Calculated properties

MgZr6N in P-1 by r2SCAN -> density 5.82 g/cm³, energy above competing phases 98 meV/atom, cohesive energy 5.51 eV/atom, states at Fermi level 0.77 per eV per atom
hexagonal perovskite Ba5Nb4O15 by r2SCAN -> shear modulus 63 GPa, Young's modulus 161 GPa
orthorhombic tantalum niobium oxide TaNbO5 in Pnma, neutral oxygen vacancy (V_O), O-rich by r2SCAN -> formation energy 5.14 eV
monoclinic BaNi2Sn2 intermetallic in C2/m by r2SCAN -> net magnetic moment 0.00 μB/atom
cubic strontium hafnium oxide Sr6HfO8 in Fm-3m by r2SCAN0 (remark: without LO-TO splitting) -> highest zone-center phonon frequency 604 cm-1
(11-20)-oriented rhombohedral zirconium iron nickel antimonide Zr2FeNiSb2 surface in R3m, no spin by r2SCAN -> surface energy 1.78 J/m2
trigonal zinc tantalum vanadium oxide Zn32Ta15VO72 in P3 by r2SCAN -> formation energy -2.28 eV/atom
monoclinic SmSbO4 (samarium orthoantimonate) in P21/c, (210) slab by r2SCAN -> surface energy 1.30 J/m2